{"formula": "CaRh3Sn2", "sg": "P6/mmm", "xc": "DFT-PBEsol", "remark": "doubtful", "D(E) averaged from about 0.2 eV below to about 0.2 eV above EF [states/eV per atom]": 0.413}
{"formula": "OsRuRh8", "sg": "P2/m", "case": "-1% biaxial strain in the (100) plane", "xc": "DFT-PBEsol", "remark": "doubtful: the average over energy may be far from the value at the Fermi level itself, and can even change the other way", "D(E) averaged from about 0.2 eV below to about 0.2 eV above EF [states/eV per atom]": 1.125}
{"formula": "orthorhombic Y2WCo2", "sg": "Immm", "xc": "vdW-DF-cx", "D(E) averaged from about 0.2 eV below to about 0.2 eV above EF [states/eV per atom]": 0.881}
{"formula": "SnTi3C2Se2", "sg": "P3m1", "case": "at 6 GPa", "xc": "N12", "D(E) averaged from about 0.2 eV below to about 0.2 eV above EF [states/eV per atom]": 0.369}
{"formula": "tetragonal Mo4Pt5Pd", "sg": "P4/mmm", "xc": "r2SCAN+SOC", "D(E) averaged from about 0.2 eV below to about 0.2 eV above EF [states/eV per atom]": 0.818}
{"formula": "NbRhCu4", "sg": "F-43m", "xc": "DFT-r2SCAN", "D(E) averaged from about 0.2 eV below to about 0.2 eV above EF [states/eV per atom]": 0.281}
{"formula": "tetragonal La2Y2Ge2O", "sg": "I4/mmm", "xc": "mBEEF", "D(E) averaged from about 0.2 eV below to about 0.2 eV above EF [states/eV per atom]": 0.953}
{"formula": "tetragonal Ca2Ir4InGe3", "sg": "P-4m2", "case": "-2.4% uniaxial strain parallel to [001]", "xc": "r2SCAN+D3(BJ)", "D(E) averaged from about 0.2 eV below to about 0.2 eV above EF [states/eV per atom]": 0.409, "strain-induced change in total energy [meV/atom]": 3.249, "uniaxial tensile stress (negative in compression) [GPa]": -2.562}
{"formula": "tetragonal Mg3Ag2P2S", "sg": "P4/mmm", "xc": "WC", "D(E) averaged from about 0.2 eV below to about 0.2 eV above EF [states/eV per atom]": 0.365}
{"formula": "cubic Fe2MnPd", "sg": "Fm-3m", "case": "pressure: 5 GPa", "xc": "vdW-DF-cx", "D(E) averaged from about 0.2 eV below to about 0.2 eV above EF [states/eV per atom]": 1.635, "Fermi-surface average of vF [10⁵ m/s]": 1.666, "spin polarisation near the Fermi level [%]": -9.05, "largest on-site spin moment [Bohr magnetons]": 2.562}
{"formula": "trigonal Ta2SiSeTe", "sg": "P3m1", "case": "-1% uniaxial strain parallel to [1-100]", "xc": "OFR2", "D(E) averaged from about 0.2 eV below to about 0.2 eV above EF [states/eV per atom]": 0.267}
{"formula": "tetragonal LiSc2CSn", "sg": "P4/mmm", "xc": "LAK", "D(E) averaged from about 0.2 eV below to about 0.2 eV above EF [states/eV per atom]": 0.370}
{"formula": "W", "sg": "Pm-3n", "case": "+2% uniaxial strain along [111]", "xc": "DFT-r2SCAN", "remark": "doubtful: the average over energy may be far from the value at the Fermi level itself, and can even change the other way", "D(E) averaged from about 0.2 eV below to about 0.2 eV above EF [states/eV per atom]": 0.326}
{"formula": "tetragonal MoIrRu3Ni3", "sg": "P-4m2", "xc": "DFT (LDA)", "D(E) averaged from about 0.2 eV below to about 0.2 eV above EF [states/eV per atom]": 1.125}
{"formula": "rhombohedral As2Ga2S3Te3", "sg": "R3m", "case": "biaxial ε∥ = -1%, (0001) plane", "xc": "r2SCAN+rVV10", "remark": "doubtful: the average over energy may be far from the value at the Fermi level itself, and can even change the other way", "D(E) averaged from about 0.2 eV below to about 0.2 eV above EF [states/eV per atom]": 0.152}
{"formula": "rock-salt TiC", "sg": "Fm-3m", "case": "uniaxial strain ∥ [110]: +1%, transverse dimensions constant", "xc": "LAK", "D(E) averaged from about 0.2 eV below to about 0.2 eV above EF [states/eV per atom]": 0.119}
{"formula": "CaAg6Ge2", "sg": "P4/mmm", "case": "-1% biaxial strain in the (001) plane", "xc": "rev-vdW-DF2", "D(E) averaged from about 0.2 eV below to about 0.2 eV above EF [states/eV per atom]": 0.304}
{"formula": "orthorhombic NbIrCo2", "sg": "Amm2", "case": "uniaxial strain ∥ [010]: +2%, transverse dimensions constant", "xc": "DFT-PBEsol", "D(E) averaged from about 0.2 eV below to about 0.2 eV above EF [states/eV per atom]": 0.846, "strain-induced change in total energy [meV/atom]": 7.034, "uniaxial tensile stress (negative in compression) [GPa]": 8.988}
{"formula": "cubic NbAu2", "sg": "Fd-3m", "xc": "r2SCAN+SOC", "D(E) averaged from about 0.2 eV below to about 0.2 eV above EF [states/eV per atom]": 1.464}
{"formula": "hexagonal CaPt6B2", "sg": "P6/mmm", "case": "pressure: 1.5 GPa", "xc": "DFT-r2SCAN", "D(E) averaged from about 0.2 eV below to about 0.2 eV above EF [states/eV per atom]": 0.283}
{"formula": "tetragonal Ni2Ge", "sg": "P4/nmm", "xc": "AM05", "D(E) averaged from about 0.2 eV below to about 0.2 eV above EF [states/eV per atom]": 0.270}
{"formula": "zinc-blende CoN", "case": "(110)-plane biaxial strain: +2%, cell clamped out of plane", "xc": "BLYP", "D(E) averaged from about 0.2 eV below to about 0.2 eV above EF [states/eV per atom]": 0.819, "Fermi-surface average of vF [10⁵ m/s]": 4.520, "strain-induced change in total energy [meV/atom]": 11.44, "mean in-plane normal stress in the tension-positive convention [GPa]": 8.827}
{"formula": "hexagonal LaNiSb", "sg": "P6_3/mmc", "case": "biaxial ε∥ = +3.6%, (10-10) plane", "xc": "WC", "D(E) averaged from about 0.2 eV below to about 0.2 eV above EF [states/eV per atom]": 0.599}
{"formula": "Mo3Co3Al2", "sg": "R32", "xc": "N12", "D(E) averaged from about 0.2 eV below to about 0.2 eV above EF [states/eV per atom]": 0.937}